Crystal	Symmetry	Functional	Result
ZrTi<sub>2</sub>SnC	P4/mmm	r2SCAN	net moment 0.0 μB per atom
Ag(O<sub>2</sub>)F	Cmcm	HSE06	computed band gap 2.3 eV
WMnCoIr	Pmmm	r2SCAN	unscreened plasma energy of free electrons 5.14 eV; least unscreened plasma energy over polarisations 4.84 eV; lowest plasmon 15.91 eV; sunlight absorbed by an opaque piece 37 %; daylight through a 10 nm film 10 %; width of hyperbolic range 0.00 eV
CoMnAlO4	P4122	r2SCAN+U	hole mass (in the ab plane) 5.9 m_e; hole mass (along c) 13 m_e